Formula	Case	Functional	Remark	Result
a Si dangling bond (backed by two Si and one O) near the interface of SiO2 on Si(001) (model 3)	0.7 Å into the Si from interface 2, total charge 0, reaction: Si• + H2 → Si-H + H	r²SCAN + transition-state theory with a kT/h prefactor	one path at one site in one model; the released atom ends up bonded, not free; the same calculation in HSE06 missed its lab check	log10 of the zero-point-energy-corrected forward reaction frequency in Hz (s⁻¹) at 125 °C 9.1; log10 of the zero-point-energy-corrected forward reaction frequency in Hz (s⁻¹) at 400 °C 10.9; zero-point-corrected log10 of the reverse reaction rate in s⁻¹ at 125 °C 8.6; zero-point-corrected log10 of the reverse reaction rate in s⁻¹ at 400 °C 10.6
SiO2 on Si0.75Ge0.25(110) pseudomorphic to Si	Si dangling bond (backed by three Si, a centre of the Pb family) near the interface, 0.9 Å into the Si0.75Ge0.25 from interface 1, total charge 0, reaction: Si• + H2 → Si-H + H	r²SCAN+rVV10 + transition-state theory with a kT/h prefactor	one path at one site in one model; the released atom ends up bonded, not free; the reactants have a lower arrangement; the same calculation in HSE06 missed its lab check	log10 of the zero-point-energy-corrected forward reaction frequency in Hz (s⁻¹) at 125 °C 3.8; log10 of the zero-point-energy-corrected forward reaction frequency in Hz (s⁻¹) at 400 °C 7.7
C₃≡Si• centre near the nitrided SiO2/4H-SiC interfaces on the polar faces	0.7 Å into the 4H-SiC from interface 1, the Si face, (0001), of 4H-SiC against nitrided SiO2, total charge 0, reaction: Si• + HF → Si-F + H	RPBE + transition-state theory with a kT/h prefactor	one path at one site in one model; the reactants have a lower arrangement; not checked against measurements	log10 of the zero-point-energy-corrected forward reaction frequency in Hz (s⁻¹) at 125 °C 4.6; log10 of the zero-point-energy-corrected forward reaction frequency in Hz (s⁻¹) at 400 °C 8.2
Si_2O≡Si dangling bond near the interface in Si(001)/SiO2/HfO2	0.5 Å into the Si from interface 4, the lower (001) face of Si against SiO2, total charge 0, reaction: Si• + H2O → Si-OH + H	r²SCAN+rVV10 + transition-state theory with a kT/h prefactor	one path at one site in one model; the released atom ends up bonded, not free; not checked against measurements	log10 of the zero-point-energy-corrected forward reaction frequency in Hz (s⁻¹) at 125 °C -2.3; log10 of the zero-point-energy-corrected forward reaction frequency in Hz (s⁻¹) at 400 °C 4.2; zero-point-corrected log10 of the reverse reaction rate in s⁻¹ at 125 °C -5.1; zero-point-corrected log10 of the reverse reaction rate in s⁻¹ at 400 °C 2.5